Simulation summary

According to rev-vdW-DF2, CHNH on the (111) surface of rhodium has a shortest adsorbate-to-substrate C–Rh bond distance of 1.98 Å, a shortest adsorbate-to-substrate N–Rh bond distance of 2.04 Å, an intra-adsorbate C–H bond length of 1.10 Å, an intra-adsorbate C–N bond length of 1.35 Å and an intra-adsorbate N–H bond length of 1.03 Å.